Computed values

formula & case & functional & remark & result \\
\hline
amorphous Al2SiO5 & one Ne atom & transition-state theory on rev-vdW-DF2 on r²SCAN+rVV10 geometries & not checked against measurements; a learned potential made the glass; uncertain by an order of magnitude or more; a real film may be far more permeable & log10 permeability in mol/(m s Pa) at 25 °C (dilute-gas limit, median of 5 cells) -45.2; log10 permeability in mol/(m s Pa) at 200 °C (dilute-gas limit, median of 5 cells) -33.7; log10 permeability in mol/(m s Pa) at 400 °C (dilute-gas limit, median of 5 cells) -27.9; log10 permeability in mol/(m s Pa) at 900 °C (dilute-gas limit, median of 5 cells) -21.9 \\
As$_2$Se$_3$ glass & one H2O molecule, at the bottleneck in one periodic cell, closest contact 2.32 Å between H of the gas and Se of the glass, opening centred 1.99 Å from the nearest atom of the undisturbed structure & transition-state theory on r²SCAN+rVV10 & not checked against measurements; a learned potential made the glass; one of the path's saddles is unconfirmed, so the barrier may be too low; a lower path may be missing; uncertain by an order of magnitude or more; a real film may be far more permeable & log10 of that cell's dilute-gas permeability in mol/(m s Pa) at 200 °C -19.1; log10 of that cell's dilute-gas permeability in mol/(m s Pa) at 400 °C -17.9 \\
amorphous Si$_{40}$O$_{70}$ (SiOₓ, x = 1.75) & one NH3 molecule & transition-state theory on r²SCAN on r²SCAN+rVV10 geometries & not checked against measurements; the glass is a bond-switching model; may hold only below about 10^3 Pa; uncertain by an order of magnitude or more; a real film may be far more permeable; in some cells a lower path may be missing & log10 permeability in mol/(m s Pa) at 25 °C (dilute-gas limit, median of 5 cells) -29.4 \\
MgSiO$_3$ glass & one triplet O2 molecule, at one cell's bottleneck, in a ring of 4 Mg, 2 Si and 6 O atoms, centred 1.98 Å from the nearest atom of the undisturbed glass, closest contact O to Mg 2.11 Å & transition-state theory on r²SCAN+rVV10 & not checked against measurements; a learned potential made the glass; bonds of the glass change; the search can miss sites where the gas takes an electron or reacts; counted from a lower form of the glass; the gas is partly an ion, which semilocal DFT favours; uncertain by an order of magnitude or more; a real film may be far more permeable & log10 of that cell's dilute-gas permeability in mol/(m s Pa) at 25 °C -51.1; log10 of that cell's dilute-gas permeability in mol/(m s Pa) at 200 °C -38.1; log10 of that cell's dilute-gas permeability in mol/(m s Pa) at 400 °C -31.4; log10 of that cell's dilute-gas permeability in mol/(m s Pa) at 900 °C -24.6 \\
GeS$_2$ glass & one HCl molecule, at one cell's bottleneck, in a ring of 12 Ge and 12 S atoms, centred 2.68 Å from the nearest atom of the undisturbed glass, closest contact H to S 2.26 Å & transition-state theory on r²SCAN+rVV10 & not checked against measurements; a learned potential made the glass; for the intact gas, which may also react with the glass; the top is approximate, as no saddle converged; uncertain by an order of magnitude or more; a real film may be far more permeable & log10 of that cell's dilute-gas permeability in mol/(m s Pa) at 200 °C -15.8; log10 of that cell's dilute-gas permeability in mol/(m s Pa) at 400 °C -15.3 \\
amorphous TiSi2O6 & one N2 molecule, at one cell's bottleneck, in a ring of 2 Ti, 4 Si and 6 O atoms, centred 2.24 Å from the nearest atom of the undisturbed glass, closest contact N to O 2.55 Å & transition-state theory on r²SCAN+rVV10 & not checked against measurements; a learned potential made the glass; bonds of the glass change; uncertain by an order of magnitude or more; a real film may be far more permeable & log10 of that cell's dilute-gas permeability in mol/(m s Pa) at 25 °C -31.8; log10 of that cell's dilute-gas permeability in mol/(m s Pa) at 200 °C -25.6; log10 of that cell's dilute-gas permeability in mol/(m s Pa) at 400 °C -22.5; log10 of that cell's dilute-gas permeability in mol/(m s Pa) at 900 °C -19.2 \\
GeO$_2$ glass & one H2O molecule & transition-state theory on r²SCAN on r²SCAN+rVV10 geometries & not checked against measurements; a learned potential made the glass; uncertain by an order of magnitude or more; a real film may be far more permeable; in some cells what the saddle joins is unconfirmed, or one of the path's saddles is unconfirmed, so the barrier may be too low, or a lower path may be missing, or the gas only turns or shifts at the saddle & log10 permeability in mol/(m s Pa) at 200 °C (dilute-gas limit, median of 5 cells) -16.6; log10 permeability in mol/(m s Pa) at 400 °C (dilute-gas limit, median of 5 cells) -16.1 \\
Si$_{30}$B$_8$O$_{72}$ glass (a borosilicate with cation ratio B:Si = 4:15) & one CO2 molecule, at one cell's bottleneck, in a ring of 6 Si, 1 B and 7 O atoms, centred 1.88 Å from the nearest atom of the undisturbed glass, closest contact C to O 2.43 Å & transition-state theory on r²SCAN+rVV10 & not checked against measurements; the glass is a bond-switching model; may hold only below about 10^4 Pa; uncertain by an order of magnitude or more; a real film may be far more permeable & log10 of that cell's dilute-gas permeability in mol/(m s Pa) at 25 °C -33.6 \\
InGaZnO$_4$ glass & one Kr atom, at the bottleneck in one periodic cell, closest contact 2.59 Å between Kr of the gas and Zn of the glass, opening centred 1.62 Å from the nearest atom of the undisturbed structure & transition-state theory on r²SCAN+rVV10 & not checked against measurements; a learned potential made the glass; bonds of the glass change; a lower path may be missing; uncertain by an order of magnitude or more; a real film may be far more permeable & log10 of that cell's dilute-gas permeability in mol/(m s Pa) at 25 °C -89.5; log10 of that cell's dilute-gas permeability in mol/(m s Pa) at 200 °C -61.8; log10 of that cell's dilute-gas permeability in mol/(m s Pa) at 400 °C -47.7 \\
amorphous MgAl2O4 & one Kr atom & transition-state theory on r²SCAN on r²SCAN+rVV10 geometries & not checked against measurements; a learned potential made the glass; uncertain by an order of magnitude or more; a real film may be far more permeable; in some cells a lower path may be missing, or the top is approximate, as no saddle converged & log10 permeability in mol/(m s Pa) at 25 °C (dilute-gas limit, median of 5 cells) -116.8; log10 permeability in mol/(m s Pa) at 200 °C (dilute-gas limit, median of 5 cells) -79.0; log10 permeability in mol/(m s Pa) at 400 °C (dilute-gas limit, median of 5 cells) -59.8 \\
amorphous Y2Si2O7 & one He atom & transition-state theory on r²SCAN+rVV10 & not checked against measurements; a learned potential made the glass; uncertain by an order of magnitude or more; a real film may be far more permeable & log10 permeability in mol/(m s Pa) at 25 °C (dilute-gas limit, median of 5 cells) -34.9; log10 permeability in mol/(m s Pa) at 200 °C (dilute-gas limit, median of 5 cells) -27.0; log10 permeability in mol/(m s Pa) at 400 °C (dilute-gas limit, median of 5 cells) -23.0; log10 permeability in mol/(m s Pa) at 900 °C (dilute-gas limit, median of 5 cells) -19.0 \\
amorphous ZrO2 & one triplet O2 molecule, at one cell's bottleneck, in a ring of 4 Zr and 4 O atoms, centred 1.69 Å from the nearest atom of the undisturbed glass, closest contact O to O 2.18 Å & transition-state theory on r²SCAN+rVV10 & not checked against measurements; a learned potential made the glass; bonds of the glass change; the search can miss sites where the gas takes an electron or reacts; for the intact gas, which may also react with the glass; the gas is partly an ion, which semilocal DFT favours; some of the gas's spin passes to the glass; a lower path may be missing; uncertain by an order of magnitude or more; a real film may be far more permeable & log10 of that cell's dilute-gas permeability in mol/(m s Pa) at 25 °C -84.2; log10 of that cell's dilute-gas permeability in mol/(m s Pa) at 200 °C -59.0; log10 of that cell's dilute-gas permeability in mol/(m s Pa) at 400 °C -46.2 \\
Zr$_2$Al$_2$O$_7$ glass & one Ne atom, at one cell's bottleneck, in a ring of 4 Al, 2 Zr and 6 O atoms, centred 1.69 Å from the nearest atom of the undisturbed glass, closest contact Ne to O 2.23 Å & transition-state theory on r²SCAN+rVV10 & not checked against measurements; a learned potential made the glass; bonds of the glass change; uncertain by an order of magnitude or more; a real film may be far more permeable & log10 of that cell's dilute-gas permeability in mol/(m s Pa) at 25 °C -57.0; log10 of that cell's dilute-gas permeability in mol/(m s Pa) at 200 °C -41.1; log10 of that cell's dilute-gas permeability in mol/(m s Pa) at 400 °C -33.1 \\
Y$_2$O$_3$ glass & one N2 molecule & transition-state theory on rev-vdW-DF2 on r²SCAN+rVV10 geometries & not checked against measurements; a learned potential made the glass; uncertain by an order of magnitude or more; a real film may be far more permeable; in some cells the gas is partly an ion, which semilocal DFT favours, or a lower path may be missing, or one of the path's saddles is unconfirmed, so the barrier may be too low & log10 permeability in mol/(m s Pa) at 25 °C (dilute-gas limit, median of 5 cells) -72.5; log10 permeability in mol/(m s Pa) at 200 °C (dilute-gas limit, median of 5 cells) -51.6; log10 permeability in mol/(m s Pa) at 400 °C (dilute-gas limit, median of 5 cells) -40.9 \\
Nb$_2$O$_5$ glass & one H2O molecule & transition-state theory on r²SCAN on r²SCAN+rVV10 geometries & not checked against measurements; a learned potential made the glass; for the intact gas, which may also react with the glass; uncertain by an order of magnitude or more; a real film may be far more permeable; in some cells one of the path's saddles is unconfirmed, so the barrier may be too low, or a lower path may be missing, or what the saddle joins is unconfirmed, or the barrier is only a lower bound for its path, or the energy may include a settling of the glass & log10 permeability in mol/(m s Pa) at 200 °C (dilute-gas limit, median of 5 cells) -20.1; log10 permeability in mol/(m s Pa) at 400 °C (dilute-gas limit, median of 5 cells) -18.8 \\